Calculated properties

Calculations on an O atom (bonded to 2 In, 1 Ga and 1 Zn; 3.76 Å from the defect) at interstitial H (charge +1; as a hydroxyl; nearest metals In at 2.6 Å, Zn at 2.7 Å, In at 2.7 Å, Ga at 2.7 Å and In at 2.8 Å) in amorphous 3:1:1 indium-gallium-zinc oxide with LAK on r2SCAN geometries (remark: such values missed their lab check; a learned potential made the glass) yield a C_Q (e²qQ/h) of ¹⁷O of 3.17 MHz.
With r2SCAN+rVV10, we obtain for a P atom (bonded to 3 Ru of the surface) of reacted PCl3 (split into P (on Ru) and 3 × Cl (on Ru)) on pristine ruthenium (0001) substrate (coverage 0.99 per nm²) (remark: other products may be lower) a shortest adsorbate–surface P–Ru distance of 2.28 angstrom, a length of the longest bond from phosphorus to surface ruthenium of 2.29 angstrom and a height h above the top non-H atom of the adsorbate-free slab of 1.6 angstrom.
With rev-vdW-DF2, we obtain for surface-bound NO on the (111) facet of nickel (0.85 nm² cell) (remark: not checked against measurements; lies above a mixture of thinner and denser layers in rev-vdW-DF2) an average chemisorption or physisorption energy per adsorbate at 10.6 per nm², negative if bound of -2.45 eV.
Calculations on an O atom (bonded to 4 In at 2.21 to 2.30 Å) in amorphous 10:1:1 indium-gallium-zinc oxide (defect-free, quenched sample 4) with LAK on r2SCAN geometries (remark: such values missed their lab check; a learned potential made the glass; the sign means little, as η is near 1) yield a C_Q (e²qQ/h) of ¹⁷O of 1.35 MHz.
With ωB97M-V//ωB97X-D3(BJ), we obtain for the gas-phase dissociation Si(O)MeCl⁻ → SiOCl + CH3⁻ (remark: not checked against measurements) a dissociation energy (T = 0 K) of 4.62 eV.
With HSE06 hybrid DFT, we obtain for O-deficient site (V_O) with added N close to the a-HfO2/a-In3GaZn2O8 interface (0.1 Å into the amorphous HfO2 from interface 1) (remark: one site in one model; this method missed its lab check) a Fermi level above the amorphous In3GaZn2O8 VBM at which charge states +1 and -1 have equal formation energy of 1.79 eV.
Calculations on H3PO4-mediated Sc–N bond scission in the ScN model cluster Sc(OH)2(H2O)-NHSc(OH)2(H2O) in water (3 further explicit waters, etchant at 1 mol/L, a path on which the metal first binds the new group) with B3LYP-D4/C-PCM (remark: this method missed its lab check; rough, as its top isn't a saddle; the metal has fewer neighbors than in many solids, so may react far more easily than its film; the metal may hold too few waters; ωB97M-V's barriers on metals are below measured ones; forms with a further bridge, which can be much lower, were left out) yield an increase in Gibbs energy at 25 °C across the pair of points setting the barrier in ωB97M-V of 55.7 kJ/mol.
With HSE06-D3(BJ)//r2SCAN+rVV10, we obtain for the reaction Sc* + 3 F* + NH3(g) → Sc vacancy + ScF3(NH3)(g) at a top Sc atom (originally bonded to 5 F) on ScF3(100) slab at its fivefold-coordinated site (1.62 nm² cell) (remark: not checked against measurements; the vacancy's form may be peculiar to r2SCAN+rVV10) an overall reaction energy per atom removed of 4.35 eV.
With r2SCAN+rVV10, we obtain for the band of the torsion of OH bonded to Si (mixed with the bend of HfH bonded to five C, N and O; the lower in wavenumber of 2 such; one mode per cell) at the reacting site after the step O-Hf(C5H5)(NMe2)2* → O-HfH(C5H5)(NMe2)* + MeN=CH2 (earlier: HfCp(NMe2)3 binds at O-H and loses NMe2 as HNMe2) on OH-terminated α-cristobalite SiO2(101) with 4.9 single Si-OH groups per nm² (1.6 nm² cell) (remark: such values missed their lab check in r2SCAN+rVV10; the product may have lower forms; less sure, as it couples to atoms that were held) a harm. freq. of 447 cm^-1 and an ω_harm (D in place of H) of 324 cm^-1.
Calculations on gaseous WH2Cl3 (name: trichlorodihydridotungsten) with r2SCAN-D4//ωB97X-D3(BJ) (remark: not checked against measurements) yield a vertical detachment energy (VDE) of the anion of 3.00 eV.
Calculations on Sn replacing In neighboring the O self-interstitial in ZnGaInO4 (space group No. 10) (Ga and Zn ordered in rows, charge +1, on the In site with 6 O at 2.15 to 2.21 Å and the O site with 1 Ga at 1.94 Å and 3 In at 2.21 to 2.23 Å) with r2SCAN meta-GGA yield a Q_O (Bader, single atom at r = 4.1 Å from the defect centre) of -1.28 e.
Calculations on substitutional Sn on one Si site 4.5 Å below the Si-terminated CoSi2(111) surface with rev-vdW-DF2 (remark: this method missed its lab check on pure metals; the thin clean slab is slightly more stable with its upper planes slid) yield an energy to substitute tin for silicon, with solid α-tin and solid silicon as reservoirs of 1.70 eV and a segregation energy relative to the equivalent site 6.1 Å below the surface (negative if this site is favored) of 0.00 eV.
With ωB97X-D3(BJ), we obtain for the silylation channel of the gas-phase NbF5 + Si2H6 reaction leading to Nb(SiH3)F4 + SiH3F a new Nb–Si bond length in the first product of 2.61 angstrom, a Mayer's bond order for the new niobium-silicon bond in the first-listed product of 0.98, a q_Hirshfeld(Nb) in product 1 of 0.95 e, a length of the newly formed Si–F bond in the second product of 1.61 angstrom, a Mayer bond order of the new Si-F bond in the second product of 1.06 and a q(Si) (Hirshfeld, second product) of 0.43 e.
Calculations on the reaction Ir(MeCp)(cod)(g) + 5 HCHO(g) → Ir(s) + 19/6 cyclo[C(CH2)CHCHCHCH](g) + 5 H2O(g) (cod: 1,5-cyclooctadiene) with optB88-vdW//rev-vdW-DF2 (remark: this method missed its lab check, putting depositions too far uphill) yield a ΔE_elec of reaction of -1.49 eV, a reaction free energy ΔG(T = 200 °C, p_i = 1 bar for each gas) of -3.18 eV, a reaction free energy ΔG(T = 300 °C, p_i = 1 bar for each gas) of -3.54 eV and a reaction free energy ΔG(T = 400 °C, p_i = 1 bar for each gas) of -3.90 eV.
With r2SCAN+rVV10, we obtain for atomic Cl adsorbed on bare monoclinic ZrO2(001) (coverage 0.93 per nm²) (remark: the surface is metastable, as it has a lower form; a bond of the surface opens) a closest bonding distance of adsorbate Cl to surface Zr of 2.53 angstrom.
With scalar-relativistic r2SCAN, we obtain for an isolated pair of neutral Li and Mg atoms (lowest electronic state found) a HOMO energy at 1.2 Å of -3.75 eV, a HOMO energy at 1.3 Å of -3.61 eV, a HOMO energy at 1.4 Å of -3.45 eV, a HOMO energy at 1.5 Å of -3.29 eV, a HOMO energy at 1.6 Å of -3.13 eV and a HOMO energy at 1.8 Å of -2.86 eV.
With scalar-relativistic r2SCAN, we obtain for a free pair of neutral iron and thallium atoms (lowest electronic state found, relative to the separate atoms) (remark: not checked against measurements; lacks spin-orbit coupling, which matters here) an interatomic potential at 1.6 Å of 13.83 eV, an interatomic potential at 1.8 Å of 5.070 eV, an interatomic potential at 2 Å of 1.039 eV, an interatomic potential at 2.2 Å of -0.769 eV and an interatomic potential at 2.4 Å of -1.475 eV.
With optB86b-vdW on r2SCAN geometries, we obtain for vacancy-mediated Mo diffusion in ZrB2 (space group No. 191) (on Zr's site, paired with a vacancy of Zr) (remark: not checked against measurements; may not be converged with the cell's size) a binding energy of the solute–vacancy pair (positive values mean binding) of 0.61 eV.
Calculations on polar orthorhombic (Pca21) Hf0.25Zr0.75O2 with Y on 12.5% of the cation sites and compensating vacancies on 3.12% of the O sites (stress-free, one quasi-random Zr21Hf7Y4O62 cell, single domain, axis 1 the long one and 3 along the polarization as counted from fluorite) with HSE06 hybrid DFT (remark: not checked against measurements; a more distorted form of the stress-free polar phase is lower) yield an e33 of -0.69 C m⁻², an e31 of -0.41 C m⁻², an e32 of -0.92 C m⁻², an e15 of 0.09 C m⁻² and an e24 of 0.67 C m⁻².
Calculations on the etch step (*Si)SiF3 → *SiF + SiF2(g) (SiF2 leaving) on Si(111) with one H on each top Si atom (1.15 nm² cell) with rev-vdW-DF2//r2SCAN+rVV10 (remark: r2SCAN+rVV10 missed its lab check on barriers) yield an activation energy E_a of 2.00 eV, an activation energy of the reverse reaction, measured from the adsorbed products of 0.25 eV and a largest cumulative energy rise from any state to a later one on the reaction and desorption pathway of 2.00 eV.
Calculations on the reaction cyclo[CH2CHCHCH2CHCHCHCH]* → cyclo[CH2CHCHCHCHCHCHCH]* + H* on Cu(111) with harmonic transition-state theory on r2SCAN+rVV10//rev-vdW-DF2 (remark: the same calculation in rev-vdW-DF2 missed its lab check on barriers) yield a log10 of the forward rate coefficient in s⁻¹ at 200 °C of 6.3, a log10 of the forward rate coefficient in s⁻¹ at 300 °C of 7.6, a log10 of the forward rate coefficient in s⁻¹ at 400 °C of 8.6, a log10 of the reverse rate coefficient in s⁻¹ per surface site at 300 °C, for unit coverages of the reacting species of 3.7 and a log10 of the reaction probability per incident gas molecule at 300 °C of 0.0.
With HSE06 hybrid DFT, we obtain for a Si atom (bonded to 2 O at 1.61 to 1.63 Å and 2 Si at 2.33 to 2.34 Å; 0.5 Å into the Si from the Si/SiO2 interface at the channel's upper face) in a stack of HfO2/nitrided SiO2 on Si(001) (remark: one small model of the interface) a ground-state IAO charge of Si of 1.09 e.
Calculations on the gas-phase reaction Ti(NiPr2)(OMe)3 → Ti(OMe)3 + NiPr2 with PBE0-D3(BJ) yield a d_reactant(Ti-N), leaving ligand of 1.883 angstrom, a total Mayer-Wiberg bond order to the leaving ligand of 1.01, a reciprocal of the compliance constant of the bond that breaks of 325 N/m, an atoms-in-molecules (AIM) charge on the leaving ligand in the reactant of -0.46 e and an electronic dissociation energy with fragments kept at their geometries in the reactant of 358 kJ/mol.
With rev-vdW-DF2//r2SCAN+rVV10, we obtain for the reaction [C6H17N2Si]* + Ru(EtCp)2 → EtCp* + [C6H17N2Si]Ru(EtCp)* (Ru(EtCp)2 = bis(ethylcyclopentadienyl)ruthenium) at a full inhibitor layer of bis(dimethylamino)dimethylsilane (bound by SiMe2(NMe2)2 → SiC6H17N2* + ½ H2; 0.7 per nm²) on clean (0001) surface of cobalt (1.47 nm² cell) (remark: not checked against measurements; from a constrained structure, not a true saddle) a ΔE_TS (vs. separated reactants) of 1.41 eV and a ΔE‡ (from the adsorbed state) of 1.97 eV.